[transition-state theory on ωB97M-V//r2SCAN+rVV10] a-Al2O3 with a surface OH coverage of 7.2 per nm², reaction O-H* + MoO2Cl2 → O-MoO2Cl* + HCl at a full inhibitor layer of 1,2,4-triazole (bound by triazole + OH* → C2H2N3* + H2O; 2.7 per nm²), less one molecule per cell,, in-plane cell area 1.11 nm², pressure of the gas 10 Pa (remark: not checked against measurements; one patch of a glass that a learned potential made; the slab has a lower form; with estimated vibrations): log10 of the net turnover frequency in s⁻¹ at 250 °C, neglecting competing reactions = 4.2, log10 of the net turnover frequency in s⁻¹ at 400 °C, neglecting competing reactions = 4.1, log10 of the net turnover frequency in s⁻¹ at 550 °C, neglecting competing reactions = 3.9